{"formula": "hexagonal Mg2Ga", "sg": "P63/mmc", "case": "(0001) facet, 21.6 Å film", "xc": "WC", "electronic density of states near the Fermi level (within about 0.2 eV) [states/eV per atom]": 0.380}
{"formula": "tetragonal Ir4Ni5", "sg": "I4/mmm", "case": "(100) facet, 7.8 Å film", "xc": "PBEsol", "electronic density of states near the Fermi level (within about 0.2 eV) [states/eV per atom]": 1.755, "spin polarization P close to the Fermi level [%]": -20.98, "maximum spin magnetic moment on a single atom [μ_B]": 0.602}
{"formula": "tetragonal YPtAu2", "sg": "I4/mmm", "case": "(100) facet, 8.1 Å film", "xc": "r²SCAN", "electronic density of states near the Fermi level (within about 0.2 eV) [states/eV per atom]": 0.465}
{"formula": "RhPd5", "sg": "P4/mmm", "case": "(110) surface, 5.8 Å film", "xc": "r²SCAN", "remark": "doubtful", "electronic density of states near the Fermi level (within about 0.2 eV) [states/eV per atom]": 2.030}
{"formula": "HfZr5Ru4", "sg": "P4/mmm", "case": "(110) surface, 9.1 Å film", "xc": "PBEsol", "electronic density of states near the Fermi level (within about 0.2 eV) [states/eV per atom]": 0.774}
{"formula": "tetragonal SrRuPF", "sg": "P4/nmm", "case": "(100) facet, 8.0 Å film", "xc": "PBEsol", "electronic density of states near the Fermi level (within about 0.2 eV) [states/eV per atom]": 0.346}
{"formula": "Nb4W3Mo4", "sg": "C2/m", "case": "(110) surface, 13.3 Å film", "xc": "HSE06", "electronic density of states near the Fermi level (within about 0.2 eV) [states/eV per atom]": 0.530}
{"formula": "orthorhombic Co2Pt2Cu", "sg": "Imm2", "case": "(110) facet, 6.4 Å film", "xc": "PBEsol", "electronic density of states near the Fermi level (within about 0.2 eV) [states/eV per atom]": 1.053, "spin polarization P close to the Fermi level [%]": -61.98, "maximum spin magnetic moment on a single atom [μ_B]": 1.924}
{"formula": "Mg2YPd4Al", "sg": "R-3m", "xc": "vdW-DF2", "electronic density of states near the Fermi level (within about 0.2 eV) [states/eV per atom]": 0.420}
{"formula": "hexagonal SrAgIn", "sg": "P-62m", "case": "(10-10) facet, 6.7 Å film", "xc": "vdW-DF-cx", "remark": "doubtful", "electronic density of states near the Fermi level (within about 0.2 eV) [states/eV per atom]": 0.549}
{"formula": "rhombohedral Cr2TaNbC4", "sg": "R-3m", "case": "(11-20) facet, 4.6 Å film", "xc": "HSE06", "electronic density of states near the Fermi level (within about 0.2 eV) [states/eV per atom]": 0.263, "spin polarization P close to the Fermi level [%]": 15.76, "maximum spin magnetic moment on a single atom [μ_B]": 2.198}
{"formula": "tetragonal Nb5S2", "sg": "I4/mmm", "case": "(110) facet, 11.8 Å film", "xc": "HSE06", "electronic density of states near the Fermi level (within about 0.2 eV) [states/eV per atom]": 0.481}
{"formula": "tetragonal ZrTa2WC4", "sg": "I-4m2", "case": "(100) facet, 4.5 Å film", "xc": "r²SCAN", "remark": "doubtful", "electronic density of states near the Fermi level (within about 0.2 eV) [states/eV per atom]": 0.301}
{"formula": "MgTi2Pt2", "sg": "P4/mbm", "xc": "HSE06", "electronic density of states near the Fermi level (within about 0.2 eV) [states/eV per atom]": 0.388}
{"formula": "rhombohedral TiCoAl2", "sg": "R-3m", "xc": "r2SCAN+rVV10", "electronic density of states near the Fermi level (within about 0.2 eV) [states/eV per atom]": 0.735, "mean carrier speed at the Fermi energy [10⁵ m/s]": 2.832, "spin polarization P close to the Fermi level [%]": -26.80, "maximum spin magnetic moment on a single atom [μ_B]": 1.604}
{"formula": "monoclinic Au3Ag2Sn2", "sg": "C2/m", "case": "(001) facet, 12.7 Å film", "xc": "PBEsol", "electronic density of states near the Fermi level (within about 0.2 eV) [states/eV per atom]": 0.291}